First-principles data

Within ωB97M-V//ωB97X-D3(BJ), the gas-phase dissociative ionization e⁻ + NbCl5(NCMe) → NbCl4(NCMe) + Cl⁺ + 2 e⁻ (NCMe: acetonitrile) (remark: not checked against measurements) is found to have a thermochemical threshold at 0 K of 15.67 eV. Within ωB97M-V//ωB97X-D3(BJ), the gas-phase ion-pair formation e⁻ + BCpMe2 → BMe2⁺ + Cp⁻ + e⁻ (remark: not checked against measurements) is found to have a thermochemical threshold at 0 K of 7.77 eV. Within r²SCAN-D4//ωB97X-D3(BJ), the gas-phase dissociative electron attachment e⁻ + Co(vtms)(CO)(NO) → Co(vtms)(NO)⁻ + CO (vtms: vinyltrimethylsilane) (remark: not checked against measurements) is found to have a thermochemical threshold at 0 K of 1.14 eV. Within CCSD(T)//ωB97X-D3(BJ), the gas-phase dissociative electron attachment e⁻ + ZnMe(OAc) → ZnMe + OAc⁻ (remark: not checked against measurements) is found to have a thermochemical threshold at 0 K of 1.55 eV. Within r²SCAN-D4//ωB97X-D3(BJ), the gas-phase DEA channel Cr(CO)5(OH2) + e⁻ → Cr(CO)4(OH2)⁻ + CO (remark: not checked against measurements) is found to have a thermochemical threshold at 0 K of 0.10 eV. Within r²SCAN-D4//ωB97X-D3(BJ), the dipolar dissociation (DD) of an isolated SeCl(NiPr2) molecule by electron impact to give SeCl⁻ and isomerized NiPr2⁺ (remark: not checked against measurements) is found to have a thermochemical threshold at 0 K of 4.59 eV. Within CCSD(T)//ωB97X-D3(BJ), the gas-phase ion-pair formation e⁻ + InCpCl2 → InCpCl⁺ (rearranged) + Cl⁻ + e⁻ (remark: not checked against measurements) is found to have a thermochemical threshold at 0 K of 6.88 eV. the gas-phase ion-pair formation e⁻ + CrO2(NMe2)2 → CrO(NMe2)2⁺ + O⁻ + e⁻ was studied in B2GP-PLYP-D3(BJ)//ωB97X-D3(BJ) (remark: not checked against measurements; the double hybrid and the other functionals disagree), where its thermochemical threshold at 0 K equals 13.04 eV. the gas-phase ion-pair formation e⁻ + Fe(CO)3(py) → Fe(CO)2(py)⁻ + CO⁺ + e⁻ (py: pyridine) was studied in PBE0-D3(BJ)//ωB97X-D3(BJ) (remark: not checked against measurements; a ground state's spin is unsure), where its thermochemical threshold at 0 K equals 14.43 eV. Within CCSD(T)//ωB97X-D3(BJ), the gas-phase dissociative electron attachment e⁻ + FeCp(OH) → FeCp + OH⁻ (remark: not checked against measurements; a ground state's spin is unsure) is found to have a thermochemical threshold at 0 K of 2.79 eV. the gas-phase dissociative ionization e⁻ + PtCl2(cod) → PtCl(cod)⁺ + Cl + 2 e⁻ (cod: 1,5-cyclooctadiene) was studied in B2GP-PLYP-D3(BJ)//ωB97X-D3(BJ) (remark: not checked against measurements), where its thermochemical threshold at 0 K equals 10.32 eV. Within PBE0-D3(BJ)//ωB97X-D3(BJ), the gas-phase dissociative electron attachment e⁻ + MnCp(CO)(NCMe) → Mn(CO)(NCMe)⁻ + Cp (NCMe: acetonitrile) (remark: not checked against measurements; a ground state's spin is unsure) is found to have a thermochemical threshold at 0 K of 1.98 eV.